First-principles data

| formula | space group | case | method | longest distance from Sn to its first shell of neighbours [Å] | strain normal to the (001) plane [%] |
|---|---|---|---|---|---|
| orthorhombic ordered Sn0.5Si0.5O2 | Cmmm | +0.75% biaxial strain parallel to (001) | PBE | 2.124 | -0.482 |